Computed values

crystal & symmetry & case & method & remark & result \\
\hline
TiVO3 & R32, no. 155 & neutral O-site vacancy (v_O) (site 1 of 2), 40-atom cell & HSE06 & not the ground state & density of states within about 0.4 eV of the Fermi level 0.040 states/eV per atom; spin polarisation near the Fermi level -62.83 %; net spin moment of the cell 16 μB; largest spin moment on one atom 2.021 μB \\
Rb2CuAuCl6 & I4/mmm & (100) surface, 7.0 Å film & HSE06 & - & ionization potential 6.76 eV \\
NaMnCl3 (10-11) & R-3, no. 148 & 21.6 Å film & r²SCAN+rVV10 & doubtful: it includes the strain energy of another functional's geometry & surface energy 0.39 J/m2 \\
BaLiCdGa2 & C2 & - & r2SCAN & - & volume 24.6 Å³/atom \\
RuCuCo2Al4 & I4/mmm, no. 139 & neutral Ru-site vacancy (VRu), 32-atom cell & r2SCAN & - & mean outward shift of the defect site's first shell of neighbours 0.000 Å; largest shift of a host atom 0.034 Å \\
SrRhAuGa2 (110) & P4/nmm, no. 129 & 8.7 Å film & MS-B86bl & doubtful: it includes the strain energy of another functional's geometry & surface energy 1.05 J/m2 \\
GaAl4NAs4 & Cm, no. 8 & Te dopant on an As site (TeAs) (site 1 of 4), 1 in 20 & LDA & doubtful: it includes the strain energy of another functional's geometry & substitution energy 0.68 eV \\
ZrNbMo & Imma & - & r2SCAN & - & density of states within about 0.4 eV of the Fermi level 1.048 states/eV per atom \\
Ta7Se12 & C2/m, no. 12 & isolated sheet, 2 layers & HISS & - & calculated band gap 0.00 eV \\
HfNi2Si2 (100) & P4/nmm, no. 129 & 5.5 Å film & HISS & - & calculated band gap 0.00 eV \\
Co11Pb3Si2 & P4/mmm, no. 123 & - & LDA & - & density of states within about 0.4 eV of the Fermi level 1.277 states/eV per atom; spin polarisation near the Fermi level -43.80 %; shear modulus (Hill average) 44.10 GPa; Young's modulus (Hill average) 123.0 GPa; highest zone-centre vibration of the computed cell 425.1 cm⁻¹; largest spin moment on one atom 1.286 μB \\
Mg4TeS3O16 & P-43m, no. 215 & - & SevenNet-l3i5 (machine-learned potential) & doubtful: the cell and its end members may not have kept one structure & energy of mixing from MgSO4 and MgTeO4 in the F-43m structure 8.575 meV/atom \\
BeCdZnTe3 (11-20) & P3m1, no. 156 & 6.4 Å film & HSE12 & - & ionization potential 6.00 eV \\
ScInCrF6 (100) & C2, no. 5 & 11.6 Å film & TASK & - & largest spin moment on one atom 3.842 μB \\
Ru2AgCuNi2 & Pm, no. 6 & - & HSE06 & - & magnetic moment 0.94 μB/atom \\
Sr2PdCuAs4 & - & (110) film, about 8 Å thick (on the ordered crystal's own axes), with Pt for the outermost Pd & BEEF-vdW & - & density of states within about 0.2 eV of the Fermi level 0.462 states/eV per atom \\